Calculated properties

Calculations on PtF₆* + SiH₃* → PtF₅* + SiH₃F* on the Si-terminated PtSi(011) surface (b < a < c) with rev-vdW-DF2 (remark: this method puts whole depositions too far uphill) yield a ΔrE for separately adsorbed species of -1.15 eV.